First-principles data

## ZnAcPO(100) slab (P4/nmm), 18.3 Å thin film
mBEEF results
electron affinity: 2.69 eV

## HgCaSrP2(100) slab (Cmc21), 8.5 Å thin film
DFT-r2SCAN results
surface energy: 0.98 J/m2

## PdSr2(001) slab (Pnma), 4.8 Å thin film
DFT-HSE06 results
density of states within about 0.4 eV of the Fermi level: 0.577 states/eV per atom

## TiAl6 (C2/m), (100) surface, 9.5 Å film
DFT-HSE06 results
calculated band gap: 0.00 eV

## Ga2Mg6N(111) slab (Fm-3m), 14.9 Å thin film
DFT-HSE06 results
remark: doubtful: it includes the strain energy of another functional's geometry
surface energy: 0.72 J/m2

## ScNaGe2O6(001) slab (C2/c), 5.3 Å thin film
BEEF-vdW results
electron affinity: 4.01 eV

## Al2Ga4N5P (R3)
DFT-PBEsol results
calculated widest gap near the Fermi level: 1.861 eV
calculated gap between filled and empty levels: 1.861 eV

## Al4PtRu3 (R-3m), neutral ruthenium on the aluminum site (8-fold site), 32 atoms/cell
LAK results
density of states within about 0.4 eV of the Fermi level: 0.416 states/eV per atom

## ordered Cd0.2Hg0.8S0.2Te0.8(100) slab (Imm2), 9.0 Å thin film
DFT-PBEsol results
ionization potential: 5.07 eV

## CuKFCl2(100) slab (I4/mcm), 13.9 Å thin film
DFT-HSE06 results
remark: doubtful: it includes the strain energy of another functional's geometry
surface energy: 0.14 J/m2

## Al4CuCoTi2 (R-3m), neutral copper on the titanium site, 32 atoms/cell
HISS results
density of states within about 0.4 eV of the Fermi level: 0.296 states/eV per atom

## Al2CuO4 (I41/amd), sodium atom occupying an aluminum lattice site, 1 out of 8
DFT-PBEsol results
density of states within about 0.4 eV of the Fermi level: 0.455 states/eV per atom
spin polarisation near the Fermi level: -60.34 %
net spin moment of the cell: 5.998 μB
largest spin moment on one atom: 0.732 μB